DFT results

Task: estimate the r2SCAN+rVV10 result for In2F3 (C2/m).
Answer: density 5.44 g/cm³, energy above competing phases 9 meV/atom and cohesive energy 3.85 eV/atom